DFT results

At the PBEsol level, diniobium pentoxide (Nb2O5) [Pbam] shows an E − E(I4/mmm) of -65.32 meV per atom.